DFT results

## triclinic Ca3Fe2Re2O12 (calcium iron rhenium oxide) in P1
r2SCAN meta-GGA results
shear elastic modulus: 77 GPa
Young modulus: 198 GPa